{"formula": "BiMgBaH (11-20)", "sg": "P3m1, #156", "case": "d_slab = 7.2 Å", "xc": "DFT-HSE06", "electron affinity (EA) [eV]": 2.58}